Calculated properties

Within DFT (r2SCAN), Ga2GeSe (space group I-42d) (at 8 GPa) is found to have a cell volume per atom of 21.4 Å³/atom.

cubic ScZr3O (space group Pm-3m, No. 221) was studied in DFT (PBEsol), where its electrical resistivity at 300 K equals 37.0 μΩ·cm.

Within DFT (r2SCAN), trigonal Mg3STe2 (space group P-3m1, No. 164) is found to have a cell volume per atom of 23.3 Å³/atom.

tetragonal magnesium boron nitride (space group P4/mmm, No. 123) was studied in MACE-MPA-0 (machine-learned potential), where its ΔEf equals -0.86 eV atom⁻¹.

rhombohedral niobium indium carbide (space group R3m, No. 160) was studied in DFT-LDA, where its density of states within about 0.4 eV of the Fermi energy equals 0.403 states/eV per atom.

monoclinic YBS3 (space group C2/m, No. 12) was studied in GW (G0W0@HSE06), where its theoretical Eg (direct) equals 3.148 eV.

rhombohedral LaAuGa2 (space group R-3m, No. 166) (-1.5% biaxial strain in the (0001) plane) was studied in PET-MAD-S 1.6 (machine-learned potential), where its strain energy equals 5.936 meV per atom and its direction-averaged in-plane stress σip (positive for tension) equals -2.963 GPa.

Within rev-vdW-DF2, orthorhombic YTeI (space group Pmmn, No. 59) is found to have a minimum optical phonon frequency ω_min at the Γ point (imaginary modes negative) of 43.44 1/cm.

rhombohedral ordered In0.2Ga0.2Al0.6Sb (space group R3m, No. 160) was studied in DFT (PBEsol), where its C44 equals 24.26 GPa, its νH equals 0.271, its hardness (Vickers, empirical estimate) equals 4.144 GPa, its polycrystalline longitudinal elastic wave velocity vl equals 4.254 km s⁻¹, its vt (polycrystal) equals 2.385 km s⁻¹ and its Debye temperature derived from elastic moduli equals 254.1 K.

orthorhombic Ca2MgVO4 (space group Cmmm, No. 65) was studied in PET-OMat-S (machine-learned potential) (remark: not the ground state), where its cell volume per atom equals 12.3 Å³/atom.

Within HSE06+D3(BJ), beta-vanadium pentoxide (space group P21/m, No. 11) (-1.2% biaxial strain in the (001) plane) is found to have a minimum optical phonon frequency ω_min at the Γ point (imaginary modes negative) of 96.19 1/cm.

Within hybrid DFT (HSE06), tetragonal LiLa2AuO2Te2 (space group P-4m2, No. 115) (on the lattice of LiLa2AuO2Se2) is found to have a theoretical Eg (direct) of 2.224 eV.

cubic Rb3RhH6 (space group Fm-3m, No. 225) (-1.6% uniaxial strain along [110]) was studied in DFT (PBEsol), where its cell volume per atom equals 15.9 Å³/atom.

ZnSnSbBi (space group R3m) was studied in DFT (PBEsol), where its Debye temperature derived from elastic moduli equals 161.0 K.

When unstrained CdS (sphalerite, F-43m) is measured, the band gap is 2.42 eV (298 K). zinc blende cadmium sulfide (+1% uniaxial strain along [110]) was studied in DFT (r2SCAN), where its theoretical energy band gap equals 1.50 eV.

Within hybrid DFT (HSE06), tetragonal Hf4SnPbAs6 (space group I-42m, No. 121) (+0.8% biaxial strain in the (100) plane) is found to have a cell volume per atom of 20.6 Å³/atom.